We ran r²SCAN+rVV10 on a top Ni atom (originally bonded to 5 Cl) on NiCl2(10-14) (1.44 nm² cell) and found that its Bader charge of the Ni atom is 1.11 e and its shortest nickel–surface bond length is 2.30 Å.